Computed values

Task: estimate the r2SCAN result for Pb8Cr7OsO32 (P1, #1).
Answer: volume 14.8 Å3/atom